First-principles data

When 2H-WSe2 (structure relaxed with r2SCAN+rVV10) is calculated with mBJ, the calculated minimum direct band gap is 1.53 eV. In experiments on it, the smallest direct gap is 1.73 eV (2H).
When Pd3P2S8 (space group P-3m1) (on the r2SCAN+rVV10 structure) is calculated with QSGW, the calculated minimum direct band gap is 3.39 eV.
We ran r²SCAN on orthorhombic Ba4B11O20F (space group Cmc21, no. 36) and found that its calculated minimum direct band gap is 5.58 eV.
When orthorhombic BaSi2O5 (space group Pnma, no. 62) is calculated with r2SCAN0, the calculated minimum direct band gap is 7.89 eV.
When orthorhombic TlPbI3 (space group Cmcm, no. 63) is calculated with r2SCAN0, the calculated minimum direct band gap is 3.75 eV. In experiments on it, the band gap is 2.3 eV.
When rutile MgF2 (space group P42/mnm) (on the r2SCAN structure) is calculated with evGW0, the calculated minimum direct band gap is 13.12 eV. As measured, it has a band gap of 12.2 eV.
We ran RPBE on orthorhombic SrB4O7 (space group Pmn21, no. 31) and found that its calculated minimum direct band gap is 7.47 eV.
We ran LDA on LiCu3TiS4 (space group P-43m) and found that its calculated minimum direct band gap is 1.95 eV.